First-principles data

| formula | symmetry | case | method | remark | result |
|---|---|---|---|---|---|
| monoclinic Ga₂O₃ | - | nitrogen–hydrogen defect pair (N_O–Hᵢ), charge +1, spin 1/2, on the O site with 3 Ga at a mean 1.87 Å, about C1 symmetry | DD-PBE0 on HSE06 geometries | this charge is never the stable one | integrated spin density summed over all Ga sites -0.01 electrons; integrated spin density summed over all H sites 0.00 electrons; integrated spin density summed over all N sites 0.89 electrons; integrated spin density summed over all O sites 0.12 electrons |
| InGaZnO₄ | P2/m, #10 | tungsten–vacancy defect pair (W_In–V_In), Ga and Zn ordered in rows, charge +2, spin 1, on the In site with 6 O at a mean 2.19 Å and the In site with 6 O at a mean 2.19 Å, about C2 symmetry | DD-PBE0 on HSE06 geometries | - | integrated spin density summed over all Ga sites 0.00 electrons; integrated spin density summed over all In sites -0.02 electrons; integrated spin density summed over all O sites 2.00 electrons; integrated spin density summed over all W sites 0.00 electrons; integrated spin density summed over all Zn sites 0.02 electrons |
| wurtzite GaN | P6₃mc, #186 | gallium-site lithium (Li_Ga), charge 0, spin 1, about Cs symmetry | DD-PBE0 on HSE06 geometries | - | integrated spin density summed over all Ga sites -0.03 electrons; integrated spin density summed over all Li sites 0.05 electrons; integrated spin density summed over all N sites 1.98 electrons |